First-principles data

Bi substituting for Mn in Yb2MnSe4 [I41/amd] (1 in 4) was studied in PBEsol, where its highest spin moment of any atom equals 3.840 Bohr magnetons.